DFT results

According to r2SCAN, Na2Ba3Zr(PO4)4 (space group No. 147) has a ΔHf of -3.0 eV atom⁻¹.